formula & symmetry & system & functional & cell volume per atom [Å³ per atom] \\
\hline
RuPd2NiSi4 & Pm, No. 6 & -1.2% axial strain in the [100] direction & PBEsol & 13 \\